Simulation summary

| Formula | Space group | Case | Functional | Remark | Result |
|---|---|---|---|---|---|
| Al<sub>3</sub>PAs<sub>2</sub> | Imm2, orthorhombic | point defect V<sub>P</sub>[0], 30-atom supercell | r²SCAN+rVV10 | - | calculated largest energy gap near the Fermi level 0.816 eV; calculated HOMO-LUMO energy gap ΔE<sub>HL</sub> 0.000 eV |
| SnGeSi<sub>2</sub>C<sub>4</sub> | Pm, monoclinic | point defect V<sub>C</sub>[0] (next to 1 Ge, 1 Si and 2 Sn), 32-atom supercell | PBE | - | calculated largest energy gap near the Fermi level 0.777 eV; calculated HOMO-LUMO energy gap ΔE<sub>HL</sub> 0.000 eV |
| HfSn<sub>3</sub>O<sub>8</sub> (hafnium tin oxide) | C222, orthorhombic | point defect N<sub>O</sub> (site 3 of 3), 12.5% N substitution | LDA | doubtful | calculated largest energy gap near the Fermi level 1.305 eV |
| Al<sub>3</sub>P<sub>2</sub>As | P3m1, trigonal | point defect Cu<sub>i</sub>[0], 24-atom supercell | PBEsol | doubtful | calculated largest energy gap near the Fermi level 1.012 eV |